DFT results

Within r²SCAN+rVV10, Si(OEt)4 adsorbed on bare monoclinic HfO2(-111) (molecular adsorption, coverage 0.76 nm⁻²) is found to have a min. d(O–Hf), adsorbate O to surface Hf of 2.23 Å, a min. d(Si–O), adsorbate Si to surface O of 1.74 Å, a maximum adsorption-induced Si–O bond length change of 0.121 Å and a maximum adsorption-induced C–O bond length change of 0.024 Å.